Calculations on NaCrSe2 in R-3m, No. 166 (+3% biaxial strain parallel to (0001), zero out-of-plane strain) with LDA yield a theoretical band gap of 0.59 eV. With EAM (force field), we obtain for CoNiAl2 in P4/mmm, No. 123 (6 GPa) (remark: without LO-TO splitting) a highest optical phonon frequency at Γ of 386 cm⁻¹. With HSE06, we obtain for ordered KCl0.5Br0.5 in C2/m, No. 12 a theoretical smallest direct gap of 5.844 eV. With PBEsol, we obtain for KInS2 in R-3m, No. 166 ((0001) biaxial strain, ε = +1.5%) an a-axis lattice constant of 3.935 Å, a cell parameter along the c axis of 21.46 Å, a density ρ of 3.773 g cm⁻³, an average nearest-neighbour interatomic distance of 2.789 Å, a shortest center-to-vertex distance in the S coordination polyhedron of 2.669 Å and a largest S–ligand distance in the first coordination shell of 2.669 Å. Experimentally, KInS2 (α-NaFeO2 type, R-3m) has a = 3.875, c = 21.794 Å (normal conditions, quenched high-pressure phase). Calculations on B4N3P in R-3m with r2SCAN+D3(BJ) yield an a-axis lattice constant of 5.148 Å, a cell parameter along the c axis of 23.19 Å, a density ρ of 2.176 g cm⁻³, an average nearest-neighbour interatomic distance of 1.509 Å, a shortest center-to-vertex distance in the B coordination polyhedron of 1.455 Å and a largest B–ligand distance in the first coordination shell of 1.484 Å. Calculations on TaWSi4 in Cmmm, No. 65 with PBE yield a density of states within about 0.2 eV of the Fermi energy of 0.235 states/eV per atom. Calculations on AuIn4 in Ccce, No. 68 with MACE-MPA-0 (machine-learned potential) yield a GH of 6.91 GPa, a Young's modulus E in the Hill approximation of 19.66 GPa, a VRH Poisson's ratio of 0.423, a longitudinal sound velocity vl (polycrystalline) of 2.464 km s⁻¹, a transverse wave speed cT in a polycrystalline solid of 0.902 km s⁻¹ and a Debye temperature from elastic constants of 103.4 K. Calculations on cubic BN (3 GPa) with r2SCAN yield a theoretical band gap of 5.01 eV. In experiments on BN (zincblende, F-43m) at ambient pressure, the band gap is 6.4 eV (300 K, indirect). Calculations on Au2Ge2Se5 in P-3m1, No. 164 with PBE (remark: doubtful) yield a density of states within about 0.2 eV of the Fermi energy of 0.471 states/eV per atom. With HSE06@PBE, we obtain for WS2 in P63/mmc, No. 194 (under +4.5% shear between [11-20] and [0001]) a theoretical band gap of 1.33 eV. As measured, unstrained WS2 (2H, P63/mmc) has a band gap of 1.35 eV (single crystal, 300 K, indirect, optical absorption). Calculations on Cu3Pd5 in I4/mmm, No. 139 (cell parameters taken from Cu3Ni5) with PBEsol yield a density of states within about 0.2 eV of the Fermi energy of 0.619 states/eV per atom. With r2SCAN, we obtain for SnGe4Pb in P21, No. 4 a mean Pb-site bond distance (CN = 4) of 2.732 Å. With MACE-MPA-0 (machine-learned potential), we obtain for CoRuCu in P3m1, No. 156 a lowest q = 0 optical phonon frequency ν_opt (minus sign if imaginary) of 105.5 cm⁻¹. Calculations on AsNbO4 in Cmmm, No. 65 with PBEsol yield a lowest q = 0 optical phonon frequency ν_opt (minus sign if imaginary) of -260.3 cm⁻¹. With PET-OMat-S (machine-learned potential), we obtain for Al2AsSb in C222 (remark: without LO-TO splitting) a highest optical phonon frequency at Γ of 354 cm⁻¹. Calculations on ordered Hf0.75Zr0.25O2 in I-42m, No. 121 (uniaxial strain ∥ [001]: -3%) with HSE06@PBE yield a theoretical band gap of 6.09 eV.